Computed values

- Zr$_2$TiO$_3$ in P$\bar{6}$, gap: HSE06, wavelength: 365, period: 100, width: 30, height: 150: Meep, on r2SCAN wire grid's extinction ratio at 365 nm 23.0 dB, wire grid's transmittance at 365 nm 65 %